DFT results

Formula & Symmetry & Functional & Lowest ω$_{opt}$(Γ) (< 0 if imaginary) [cm^-1] \\
\hline
Heusler Co$_{2}$SnTi & Fm$\bar{3}$m & DFT (r2SCAN) & 210.9 \\
FrO$_{2}$Pd & Cmcm & DFT (PBEsol) & 41.87 \\